Calculated properties

compound; symmetry; system; method; remark; result
Sc₃Sn₃Si₂; #189; -; PBEsol; -; formation energy -0.54 eV/atom
strontium hexafluorogermanate (110) surface; #225; 11.9 Å film; HISS; -; computed band gap 8.19 eV
Nb2GaC; R-3m; (11-20) surface, 9.4 Å film; mBEEF; -; density of states within about 0.2 eV of the Fermi level 0.549 states/eV per atom
orthorhombic antimony trisulfide; -; Pd on the Sb site (5-fold site), 1 in 16; r2SCAN+rVV10; -; "lattice constant a 11.48 Å; lattice constant b 3.809 Å; lattice constant c 11.21 Å; mean distance from the doped site to its 5 nearest neighbours 2.425 Å; change in volume per atom -0.710 %"
Pt5Al; P-62m; (10-10) surface, 16.6 Å film; PBEsol; -; computed band gap 0.00 eV
Sr2Pd2Bi3; C2/m; (100) surface, 5.3 Å film; r2SCAN+SOC; doubtful: it includes the strain energy of another functional's geometry; surface energy 0.44 J/m2
Ca₂Au₆Sb; -; (101̄0) slab, about 11 Å thick (on the ordered crystal's own axes), with Ag for the outermost Au; HSE12s; -; work function 3.34 eV
Li3As; P63/mmc; (0001) surface, 7.8 Å film; PBEsol; -; computed smallest direct gap 1.279 eV